{"compound": "FeIr5", "space_group": "Cmmm", "method": "r²SCAN", "net moment [μB per atom]": 0.00}
{"compound": "tetragonal Zn₂SiSe₄", "space_group": "I4̄2m", "method": "HSE", "net moment [μB per atom]": 0.00}
{"compound": "MnMgSiO₄ olivine", "method": "r2SCAN+rVV10", "net moment [μB per atom]": 0.00}
{"compound": "hexagonal Ta₂GeC", "space_group": "P6₃/mmc", "method": "r²SCAN", "net moment [μB per atom]": 0.00}
{"compound": "hexagonal Zr₂GeN", "space_group": "P6₃/mmc", "method": "r²SCAN", "net moment [μB per atom]": 0.00}
{"compound": "cubic In₄GeSe₄", "space_group": "Pa3̄", "method": "r2SCAN+rVV10", "net moment [μB per atom]": 0.00}
{"compound": "V6GeSi", "space_group": "Pm-3", "method": "r²SCAN", "remark": "the magnetic order is undecided", "net moment [μB per atom]": 0.17}
{"compound": "Yb3Pd4Ge4", "space_group": "Immm", "method": "r²SCAN", "remark": "the magnetic order is undecided", "net moment [μB per atom]": 0.06}
{"compound": "gray As", "space_group": "R-3m", "method": "r2SCAN+rVV10", "net moment [μB per atom]": 0.00}
{"compound": "TlTbZnTe3", "space_group": "Cmcm", "method": "r2SCANh", "remark": "4f moments left out", "net moment [μB per atom]": 0.00}
{"compound": "monoclinic As₂S₅", "space_group": "P2₁/c", "method": "r2SCAN+rVV10", "net moment [μB per atom]": 0.00}
{"compound": "monoclinic Na₂GeSe₃", "space_group": "P2₁/c", "method": "HSE", "net moment [μB per atom]": 0.00}
{"compound": "cubic UB₁₂", "space_group": "Fm3̄m", "method": "r²SCAN", "net moment [μB per atom]": 0.00}
{"compound": "Sc3AlO6", "space_group": "Cmc21", "method": "r²SCAN", "net moment [μB per atom]": 0.00}
{"compound": "monoclinic Sm₂Ge₂O₇", "space_group": "C2/m", "method": "HSE", "remark": "4f moments left out", "net moment [μB per atom]": 0.00}
{"compound": "Tb2FeC4", "space_group": "Ibam", "method": "r²SCAN", "remark": "4f moments left out", "net moment [μB per atom]": 0.00}